| Formula | Symmetry | Method | Remark | Electron effective mass m* [m_0] |
|---|---|---|---|---|
| NaCaSeCl | R3m | r2SCAN | - | 0.38 |
| RhClI₂ | C2/m | SCAN+rVV10 | - | 1.00 |
| VS₂IBr | P1̄ | r²SCAN+D3(BJ) | - | 1.51 |
| Ca₄P₂IBr | P2/m | LAK | doubtful | 0.49 |
| half-Heusler HfRhBi | - | mTASK | - | 0.12 |
| Sn₂CN₄ | Aea2 | PBEsol | - | 0.60 |
| HgZn₂S₃ | P6₃mc | r2SCAN | - | 0.15 |
| YPb2BiO6 | C2/m | MGGAC | - | 0.53 |
| Y2In2AlN5 | R-3m | LDA | - | 0.36 |
| Mg₂Zn₃CdSe₄Te₂ | P1 | r2SCAN | - | 0.15 |
| B2NP | P-4m2 | r²SCAN-L | - | 0.35 |
| Pb2Zn3S2Te3 | R3m | r2SCAN | - | 0.57 |
| SrCaTe₆ | P4̄ | AM05 | - | 0.16 |
| CdGaAsSe | R3m | r²SCAN+rVV10 | - | 0.05 |
| Mg₂Zn₅S₇ | R3m | r2SCAN | - | 0.21 |
| CsCaH2F | P4/mmm | SOGGA | - | 0.42 |
| Al₄Te₂SeS | R3m | rVV10 | - | 0.42 |
| K4SiGeAs4 | I222 | rev-vdW-DF2 | - | 1.22 |
| MgBe₂F₆ | P3̄1m | rMS-RPBEl | - | 0.58 |
| Ca₃SiF₂ | Cmcm | r2SCAN | doubtful | 0.57 |
| LiAgPb₂I₆ | R3 | TASK | - | 0.68 |
| Mg₂ZnC₃N₆ | C2/m | r2SCAN | - | 0.95 |
| MgBeSe2 | Cm | r2SCAN | doubtful | 0.42 |
| LiAuH₂ | R3̄m | vdW-DF2 | - | 0.19 |
| CsYCdCl₆ | P312 | r2SCAN | - | 0.83 |
| NbIO₄F₂ | P1 | SCAN+rVV10 | - | 1.04 |
| Na2CdPbS2Se2 | Fmm2 | r2SCAN | - | 0.23 |
| Hf₄Au₄In₃Ga | P4̄3m | r2SCAN | - | 0.37 |
| MgPdO₃ | P6₃22 | SCAN+rVV10 | - | 1.57 |
| InGa₂Al₂As₅ | I4̄m2 | PBEsol | - | 0.05 |
| Mg₂CdZnO₄ | R3m | r2SCAN | - | 0.30 |
| HfPtSi | F4̄3m | GLLB-SC | - | 0.89 |